rhombohedral silver antimony ditelluride, (11$\bar{2}$0) surface plane, film thickness 6.5 Å | DFT-PBE | mean distance to the nearest neighbour 2.922 Å | distance between the film's outermost nuclei 4.258 Å | shortest distance between two atoms 2.894 Å